compound, case, theory, remark, reaction energy (each species adsorbed separately) [eV]
"surface step ZrBr4* + H* → ZrBr3* + HBr* on ZrSi2(021) (Si termination, cell setting c < a < b)", -, rev-vdW-DF2, this method puts whole depositions too far uphill, 1.15
the reaction Ru(CH2CHCHCH2)(PhEt)* → Ru(PhEt)* + CH2CHCHCH2* on Ru(0001), PhEt: ethylbenzene, rev-vdW-DF2, this method puts whole depositions too far uphill; a bond is so stretched that an adsorbate may be little more than its pieces, -0.68